Simulation summary

Task: estimate the r2SCAN+rVV10 result for the band of the antisymmetric deformation of CH3 bonded to Si (6 modes per cell) at the reacting site before the step O-SiMe3* + Si2Cl6 → O-Si(SiCl3)Cl2* + SiMe3Cl (earlier: SiMe3(NMe2) binds at O-H and loses NMe2 as HNMe2; SiCl3 = trichlorosilyl) on α-cristobalite SiO2(101) surface with 4.9 single silanol groups per nm² (slab model with a cell area of 1.6 nm²) (remark: such values missed their lab check in r2SCAN+rVV10).
Answer: ν̃_harm of the band's lowest-wavenumber component 1434 cm^-1, upper end of the band's harmonic frequency range 1465 cm^-1, ω_harm for an E-field along the surface normal 1460 cm^-1 and harmonic wavenumber for an electric field parallel to the surface 1448 cm^-1